Task: estimate the PBEsol result for zincblende AlP [F-43m].
Answer: polycrystalline shear modulus in the Voigt-Reuss-Hill approximation 45.49 GPa, Hill Young's modulus E$_H$ 116.2 GPa, second-order elastic constant C$_{11}$ 127.8 GPa, second-order elastic constant C$_{12}$ 66.29 GPa and second-order elastic constant C$_{44}$ 59.17 GPa

Q: What does PET-OMat-S+D3(BJ) (machine-learned potential) give for trigonal Sc$_2$Zn$_2$S$_5$ [P-3m1]?
A: The polycrystalline shear modulus in the Voigt-Reuss-Hill approximation is 30.72 GPa, the Hill Young's modulus E$_H$ is 77.66 GPa, the second-order elastic constant C$_{11}$ is 124.0 GPa, the second-order elastic constant C$_{12}$ is 40.17 GPa, the second-order elastic constant C$_{13}$ is 23.65 GPa and the second-order elastic constant C$_{33}$ is 84.10 GPa.

Q: What does LDA give for tetragonal CdI$_2$ [P4$_2$/nmc] (on the lattice of HgI2)?
A: The polycrystalline shear modulus in the Voigt-Reuss-Hill approximation is 7.23 GPa, the Hill Young's modulus E$_H$ is 19.11 GPa, the second-order elastic constant C$_{11}$ is 36.03 GPa, the second-order elastic constant C$_{12}$ is 7.60 GPa and the second-order elastic constant C$_{13}$ is 14.34 GPa.
In the lab, unstrained CdI2 (CdI2 type, P-3m1) shows a shear modulus of 8.51 GPa (298 K, Hill average of single-crystal elastic constants, Brillouin scattering).

Task: estimate the PET-OMat-S (machine-learned potential) result for tetragonal Al$_7$Cu$_3$Co$_2$Ru$_2$ [P4mm].
Answer: polycrystalline shear modulus in the Voigt-Reuss-Hill approximation 70.86 GPa, Hill Young's modulus E$_H$ 183.5 GPa, second-order elastic constant C$_{11}$ 208.3 GPa, second-order elastic constant C$_{12}$ 114.9 GPa, second-order elastic constant C$_{13}$ 122.0 GPa and second-order elastic constant C$_{33}$ 204.4 GPa